Computed values

crystal & space group & case & functional & remark & result & measured \\
\hline
In5As3S3 & Pm & - & HSE06 & - & calculated largest E_g near the Fermi energy 0.981 eV; calculated energy of the lowest unoccupied state relative to the highest occupied state 0.981 eV & - \\
orthorhombic ordered InP0.5As0.5 & No. 24 & - & r2SCAN+rVV10 & - & calculated largest E_g near the Fermi energy 0.508 eV; calculated energy of the lowest unoccupied state relative to the highest occupied state 0.508 eV & - \\
LaLuCu2O2Se2 & P4mm & P substituting for Se (site 2 of 2), 1 in 8 & optB88-vdW & - & calculated largest E_g near the Fermi energy 0.965 eV; calculated energy of the lowest unoccupied state relative to the highest occupied state 0.000 eV & - \\
tetragonal InTlCu2S4 & No. 82 & - & HSE06 & doubtful & calculated largest E_g near the Fermi energy 0.547 eV & - \\
monoclinic Al2GaYN4 & No. 6 & Zn_Ga, 1-in-4 replacement & r²SCAN & - & calculated largest E_g near the Fermi energy 2.277 eV; calculated energy of the lowest unoccupied state relative to the highest occupied state 0.000 eV & - \\
FeSeO4 & Pmn21 & N substituting for O (site 1 of 3), 3.12% N & HSE06 & not the ground state; doubtful & calculated largest E_g near the Fermi energy 1.408 eV & - \\
Y3ScO6 & R-3 & Ti substituting for Y, 1 in 12 & HSE06 & - & calculated largest E_g near the Fermi energy 3.030 eV; calculated energy of the lowest unoccupied state relative to the highest occupied state 3.030 eV; total magnetization of the cell 1 Bohr magnetons; maximum local spin moment 0.755 Bohr magnetons & - \\
WO3 & P-421m & Ru substituting for W, 1 in 8 & DD-PBE0 & doubtful & calculated largest E_g near the Fermi energy 1.145 eV & WO3 (P21/c): band gap = 2.7 eV (n-type) \\
monoclinic ZnMgSSe & No. 6 & As_Se (site 4 of 4), 1-in-8 replacement & AM05 & - & calculated largest E_g near the Fermi energy 1.614 eV; calculated energy of the lowest unoccupied state relative to the highest occupied state 0.000 eV & - \\
Cd2OS & Cm & neutral S vacancy (site 1 of 2), 32-atom cell & LDA & - & calculated largest E_g near the Fermi energy 0.919 eV; calculated energy of the lowest unoccupied state relative to the highest occupied state 0.919 eV & - \\
trigonal Zn4Be2SSe5 & No. 156 & neutral Se_S, calculated in a cell of 48 atoms & RS-DDH & - & calculated largest E_g near the Fermi energy 3.055 eV; calculated energy of the lowest unoccupied state relative to the highest occupied state 3.055 eV & - \\
triclinic Al4GaAs2Sb3 & No. 1 & - & r2SCAN+D4 & - & calculated largest E_g near the Fermi energy 1.067 eV; calculated energy of the lowest unoccupied state relative to the highest occupied state 1.067 eV & - \\
alpha-Y2NCl3 & - & S_Cl (3-fold site), 1-in-12 replacement & vdW-DF-cx & - & calculated largest E_g near the Fermi energy 2.952 eV; calculated energy of the lowest unoccupied state relative to the highest occupied state 0.132 eV & - \\
ZnAl2O4 spinel & Fd-3m & Be substituting for Zn, 1 in 8 & HSE06 & - & calculated largest E_g near the Fermi energy 6.190 eV; calculated energy of the lowest unoccupied state relative to the highest occupied state 6.190 eV & - \\
rhombohedral Zn2CsBO3Cl2 & No. 155 & neutral V_Cs, calculated in a cell of 36 atoms & HISS & - & calculated largest E_g near the Fermi energy 6.332 eV; calculated energy of the lowest unoccupied state relative to the highest occupied state 0.188 eV; total magnetization of the cell 1 Bohr magnetons; maximum local spin moment 0.113 Bohr magnetons & - \\
orthorhombic BaTiO3 (barium titanium oxide) & No. 38 & As_O (next to 2 Ti), 1-in-24 replacement & PBEsol & doubtful & calculated largest E_g near the Fermi energy 0.661 eV & undoped BaTiO3 (perovskite, P4mm): band gap = 3.3 eV (approximate) \\